With r2SCAN, we obtain for the (110) facet of MoCuO4-III a surface formation energy of 0.56 J m-2. Calculations on orthorhombic Co2WNb in Cmmm, no. 65 with r2SCAN yield a highest magnetic moment on any atom of 1.53 μ_B, a μ_0M_s of 0.00 T, a Fermi-level spin polarization magnitude of 0.00 % and an energy of the lowest non-ferromagnetic order relative to the ferromagnetic state of -31 meV per magnetic atom. Calculations on triclinic ordered CuTe0.2S0.8 in P-1, no. 2 with r²SCAN+rVV10 yield a net magnetic moment μ of 0.00 Bohr magnetons per atom. Calculations on tetragonal CaBaCl4F16 in I-4, no. 82 with r²SCAN+rVV10 yield a compression modulus of 32 GPa.